When neutral Se_Ga (site 3 of 4) in Ga4In4SeTe7 (Pm) (32-atom supercell) is calculated with r²SCAN+D3(BJ), the mean outward shift of the defect site's first shell of neighbours is 0.225 Å and the largest shift of a host atom is 0.638 Å.

We ran LDA on the RhSbZn (110) surface (F-43m) (17.1 Å thick film) and found that its work function is 4.9 eV.

When a film, in (110) orientation, of As2Cs2Ga2O (~8 Å thick, indexed on the ordered crystal's axes, outermost Cs replaced by K) is calculated with HSE06, the calculated smallest direct gap is 2.013 eV.

When monoclinic Mo2O8Zr (C2/c) is calculated with HSE06, the calculated band gap is 4.4 eV.

When a sheet of AlOCl (Pca21) (1 layer) is calculated with rVV10, the cleavage energy is 0.2 J/m².

When Be2Hg8S3Se6Te (C2) is calculated with r2SCAN, the density is 7.313 g/cm³, the mean distance to the nearest neighbour is 2.506 Å, the lattice constant a is 5.850 Å, the lattice constant b is 30.77 Å, the lattice constant c is 5.853 Å and the β of the conventional cell is 90.26 °.

When Cu3Au-type MnNi3 is calculated with r²SCAN-L, the density of states within about 0.4 eV of the Fermi level is 0.869 states/eV per atom, the spin polarisation near the Fermi level is 3.26 % and the largest spin moment on one atom is 3.357 μB. In the lab, it shows an ordered moment of 3.2 μB (for Mn, ordered alloy).

We ran PBEsol on the BaCaLa (100) surface (P4/nmm) (9.8 Å thick film) and found that its surface energy is 0.6 J/m².

When the (100) surface of Ag3AsS4 (Pmn21) (3.9 Å film) is calculated with HISS (remark: doubtful: it includes the strain energy of another functional's geometry), the surface energy is 0.4 J/m².

We ran HSE06 on Ti_Ca in fluorite CaF2 (1-in-16 replacement) and found that its substitution energy is 2.6 eV.

We ran PBEsol on the (110) surface of TiNbMnRu (P4mm) (10.7 Å film) and found that its work function is 4.6 eV.

We ran LDA on an isolated sheet of MoSe3SnTe (Pm) (layer count 2) and found that its calculated band gap is 0.0 eV.

We ran HSE06 on P_S (site 4 of 4) in In5RbS8 (C2/m) (1-in-16 replacement) and found that its calculated gap between filled and empty levels is 1.078 eV, its net spin moment of the cell is 1 μB and its largest spin moment on one atom is 0.428 μB.

When neutral V_Pt (site 3 of 6) in GeIr2Pt6Si7 (Pm) (32-atom supercell) is calculated with r2SCAN, the density of states within about 0.4 eV of the Fermi level is 0.190 states/eV per atom.

We ran r²SCAN+D3(BJ) on neutral Hf_i in HfS2Se2V (Cm) (36-atom supercell) and found that its largest shift of a host atom is 0.377 Å.

When Pb4S7SeTa4 (Cm) is calculated with PBEsol, the density of states within about 0.4 eV of the Fermi level is 0.340 states/eV per atom and the energy of mixing from TaPbSe2 and TaPbS2 in the P63/mmc structure is 1.763 meV/atom.

When the AgBi3Br2O4 (110) surface (Amm2) (7.8 Å thick film) is calculated with vdW-DF2 (remark: doubtful: it includes the strain energy of another functional's geometry), the surface energy is 0.6 J/m².

When a (11-20) film of Ti2O3 (about 8 Å thick) is calculated with HSEsol, the ionization potential is 4.0 eV.

When the Mo5NbW6 (001) surface (Immm) (6.7 Å thick film) is calculated with PBEsol, the work function is 4.9 eV.

When BiLa2SbSc2 (I4mm) is calculated with vdW-DF-cx, the volume is 29 Å³ per atom.

We ran HSE06 on neutral V_Cd (next to 2 F and 4 O) in B3Cd5FO9 (Cm) (36-atom cell, μi = μi(pure element)) (remark: doubtful: it includes the strain energy of another functional's geometry) and found that its defect formation energy is 6.1 eV.

We ran r²SCAN+rVV10 on As substituting for Se in CdAl4P4Se (R3m) (1 in 4) (remark: doubtful: the moment doesn't fit the electron count, so bands are partly filled on this k-mesh) and found that its calculated widest gap near the Fermi level is 1.101 eV and its calculated gap between filled and empty levels is 0.000 eV.

When neutral B_i in Cu3IrMg2 (R-3m) (24-atom supercell) is calculated with LDA, the density of states within about 0.4 eV of the Fermi level is 0.335 states/eV per atom.

We ran PET-OMat-S (machine-learned potential) on HfTi2Ru6Fe3C3 (C2/m) and found that its energy of formation is -0.3 eV per atom.